First-principles data

Compound	Case	Theory	Remark	Result
3C-SiC	Al_{C} defect, q = +3, 2 unpaired spins, Al relaxed into an interstitial-vacancy-like geometry	HSE06	its small supercell probably lowers the symmetry; from a small supercell, whose images affect the defect strongly	on-site force constant of Al (softest direction) 11.6 eV/Å²; on-site force constant of Al (intermediate direction) 20.3 eV/Å²; on-site force constant of Al (stiffest direction) 21.5 eV/Å²
Si	Al_{Si} defect, net charge -1 e	PBEsol	-	on-site force constant of Al (in any direction) 11.1 eV/Å²
AlSb	-	PBEsol	-	on-site force constant of Al (in any direction) 7.9 eV/Å²